{"formula": "4H-silicon carbide", "case": "magnesium substitutional on carbon, 4H host, 1×10²⁰ cm⁻³ of uncharged defects, Mg shifted off the k-type C site, akin to an interstitial next to a vacancy, orientation-averaged", "xc": "PBEsol (partly with r2SCAN force constants) + T-matrix and Boltzmann transport", "remark": "the same calculation in r2SCAN missed its lab check; from a small supercell, whose images affect the defect strongly", "suppression of the phonon thermal conductivity at 300 K [%]": 66, "1/κ_defective − 1/κ_pristine at 300 K [m K/kW]": 4.6}